DFT results

fcc-Cu bicrystal with interstitial O at the asymmetric Σ27 (1 4̄ 1)/(1̄1 4̄ 5) interface, 35.4° misorientation (site ranked 2 of 91 from the most stable by a learned potential, 1.23 solute atoms per nm²) was studied in DFT-r2SCAN (remark: not checked against measurements), where its segregation energy relative to the most stable bulk Cu site (negative = bound) equals -1.34 eV.